| formula | space group | system | theory | result |
|---|---|---|---|---|
| MgZn3Se4 | P-43m | Zn on Se's site, in the growth that favours it most | r²SCAN with HSE06 band edges | formation energy in the +2 charge state with the Fermi level at the valence band maximum -0.13 eV; formation energy in the +1 charge state with the Fermi level at the valence band maximum 1.32 eV; formation energy in the 0 charge state with the Fermi level at the valence band maximum 2.99 eV; formation energy in the -1 charge state with the Fermi level at the valence band maximum 5.28 eV; formation energy in the -2 charge state with the Fermi level at the valence band maximum 8.20 eV |
| monoclinic SrGa4O7 | C2/c | (1 1 0) slab, outermost layer GaO, subsurface O, from the bulk band edges | HSE06 | electron affinity 2.84 eV |
| tetragonal ordered Cd0.2Zn0.8Se | I-4m2 | (0 0 1) slab, outermost layer half a plane of Zn, subsurface Se, Zn, Se, Zn, Se and Cd, from the bulk band edges | r2SCAN | ionization potential 5.66 eV |
| orthorhombic BaBiO2I | Cmcm | (0 1 0) slab, outermost layer half a plane of I, subsurface Ba and Bi, from the bulk band edges | HSE06 | ionization potential 7.11 eV |
| orthorhombic ordered Mg0.5Cd0.5Te | Pmn21 | Te-site F, Wyckoff 2a (0, 0.08, 0.37), at the chemical potential limit that most favors the defect | r²SCAN+rVV10 with HSE06 band edges | formation energy (EF = Eg/2) 1.86 eV |
| orthorhombic ordered W0.5Mo0.5S2 | Cmm2 | Mo self-interstitial, in the growth regime where the defect forms most readily | r²SCAN+rVV10 with HSE06 band edges | formation energy in the +3 charge state with the Fermi level at the valence band maximum 3.15 eV; formation energy in the +2 charge state with the Fermi level at the valence band maximum 2.74 eV; formation energy in the +1 charge state with the Fermi level at the valence band maximum 2.96 eV; formation energy in the 0 charge state with the Fermi level at the valence band maximum 3.82 eV; formation energy in the -1 charge state with the Fermi level at the valence band maximum 5.13 eV; formation energy in the -2 charge state with the Fermi level at the valence band maximum 6.82 eV |
| tetragonal CaCoB | P4/nmm | - | r²SCAN+rVV10 | layer strain upon isolation from the bulk -0.6 %; center-to-center distance between adjacent layers in the bulk 8.02 Å; minimum interlayer atom–atom distance 4.19 Å |
| hexagonal Sc5Sn3Si | P63/mcm | (10-11) slab, outermost layer half a plane of Sc2Si, subsurface Sn | r2SCAN | E_surf 1.25 J m-2 |